{"compound": "monoclinic C22H17P", "space_group": "No. 4", "method": "r2SCAN+rVV10 shifted to the HSE06 gap", "computed onset above band gap [eV]": 0.06, "onset of direct absorption at 10 per μm [eV]": 2.61, "direct absorption at 589 nm [per μm]": 0.00, "efficiency of an ideal solar cell 0.5 μm thick by direct absorption [%]": 10.2}
{"compound": "orthorhombic Cs2AuH", "space_group": "No. 63", "method": "r2SCAN+rVV10 shifted to the HSE06 gap", "computed onset above band gap [eV]": 0.78, "onset of direct absorption at 10 per μm [eV]": 1.59, "direct absorption at 589 nm [per μm]": 11, "efficiency of an ideal solar cell 0.5 μm thick by direct absorption [%]": 11.0}
{"compound": "CaIrTeO6", "space_group": "P-31c", "method": "r2SCAN shifted to the HSE06 gap", "computed onset above band gap [eV]": 0.09, "onset of direct absorption at 10 per μm [eV]": 1.78, "efficiency of an ideal solar cell 0.5 μm thick by direct absorption [%]": 22.3}
{"compound": "monoclinic SrSnGe2S6", "space_group": "No. 15", "method": "r2SCAN+rVV10 shifted to the HSE06 gap", "computed onset above band gap [eV]": 0.21, "onset of direct absorption at 10 per μm [eV]": 2.74, "direct absorption at 589 nm [per μm]": 0.00, "efficiency of an ideal solar cell 0.5 μm thick by direct absorption [%]": 15.9}